Calculated properties

compound & space group & case & functional & calculated lowest direct bandgap [eV] \\
\hline
HgZnS2 & Cm, #8 & under uniaxial strain of -1.5% in the [010] direction & HSE06@PBE & 1.413 \\
Sr3Ge2As4 & P21/c & +1% biaxial strain in the (001) plane & PBEsol & 0.751 \\
GeSi3 & Cm, #8 & uniaxial [100] strain of +1.5%, laterally clamped & HSE06@PBE & 1.275 \\
HfSnS4 & P-3m1, #164 & uniaxial [11-20] strain of +1%, laterally clamped & PBE+D3(BJ) & 1.630 \\